{"formula": "ZrO2 in the tetragonal P42/nmc structure with Y replacing 12.5% of the cations, charge-balanced by vacancies on 3.12% of the O sites", "case": "clamped to the polar phase's (111) plane at -2% biaxial strain, in its own lowest orientation, one quasi-random Zr28Y4O62 cell", "xc": "DFT-LDA", "remark": "the same calculation in r2SCAN+rVV10 missed its lab check", "mean static relative permittivity at constant strain": 31.4, "out-of-plane static permittivity at fixed strain, fourfold axis about 55° from the film normal": 34.5, "smallest principal component of the clamped static dielectric tensor": 25.8, "intermediate principal static dielectric constant at constant strain": 32.8, "largest principal static dielectric constant at fixed strain": 35.6}
{"formula": "amorphous phase of InGaZnO4 (3 K/ps quench)", "case": "O vacancy holding one H (charge 0; as H on metal; the missing O was bonded to 1 In, 1 Ga and 2 Zn; nearest metals Ga at 1.8 Å, Zn at 2.1 Å, In at 2.4 Å, Zn at 2.5 Å and Ga at 3.5 Å)", "xc": "r2SCAN meta-GGA", "remark": "not checked against measurements; a learned potential made the glass; it may ionize in a larger cell; this form is never the stable one in HSE06", "standard deviation of the complete electron paramagnetic resonance line shape from hyperfine coupling to indium, gallium and hydrogen nuclei [mT]": 66.9, "root-mean-square width of the entire electron spin resonance spectrum arising from indium, gallium and hydrogen hyperfine interactions (neglecting the nucleus that broadens it most) [mT]": 22.4, "spin participation ratio (as a fraction of a cell of about 170 atoms)": 0.042}
{"formula": "MnP-structured PtSi(010) with 1 Cl adatom/cell", "case": "134 Å² surface cell", "xc": "r2SCAN + Boltzmann transport", "remark": "this method missed its lab check on pure metals", "complement of the specularity parameter, 1 - p (0 for specular scattering)": 0.552, "surface-scattering contribution to the resistivity–thickness product per surface, thick-film limit, averaged over current directions [μΩ cm nm]": 16.07, "thickness-normalized surface resistivity contribution, Δρ·t per surface, thick film, [100] current direction [μΩ cm nm]": 17.21, "thickness-normalized surface resistivity contribution, Δρ·t per surface, thick film, [001] current direction [μΩ cm nm]": 14.90, "diffuse scattering cross section per defect [Å²]": 32.8, "increase in ρt over the clean surface, normalized to 1 defect per nm² [μΩ cm nm]": 9.54}
{"formula": "amorphous SiO2 with a surface Si-CH3 density of 4.1 nm⁻²", "case": "C atom (in a molecule with no bond to the surface; bonded to 3 H and O) of intact adsorbed Hf(MeCp)2Me(OMe), coverage 0.69 per nm²", "xc": "r2SCAN ΔSCF on r2SCAN+rVV10 geometries", "remark": "not checked against measurements; one small patch, and a learned potential made the glass", "core-level C 1s binding-energy shift (relative to C bonded to 3 H and O in gaseous Hf(MeCp)2Me(OMe)) [eV]": -0.83, "initial-state part of the C 1s shift (relative to C bonded to 3 H and O in gaseous Hf(MeCp)2Me(OMe)) [eV]": -0.23, "final-state (screening) part of the C 1s shift (relative to C bonded to 3 H and O in gaseous Hf(MeCp)2Me(OMe)) [eV]": -0.60}